{"compound": "Bi4Ho2Ni", "space_group": "#115", "method": "r2SCAN meta-GGA", "ρ [g/cc]": 10.88, "energy above the lowest-energy combination of other phases [meV per atom]": 63, "electronic DOS g(EF) [per eV per atom]": 0.44}
{"compound": "La2MgSn2", "space_group": "#127", "method": "r2SCAN meta-GGA", "volume per atom [A^3/atom]": 30}